Crystal & Space group & Method & Result \\
\hline
rhombohedral Sn4BiLa3O14 & R-3m & r2SCAN & C11 282 GPa; C12 117 GPa; C13 116 GPa; C33 297 GPa; C44 82.4 GPa; C14 3.1 GPa \\
orthorhombic Au3NiY2 & Pmm2 & r2SCAN & Fermi-level density of states 0.64 per eV per atom \\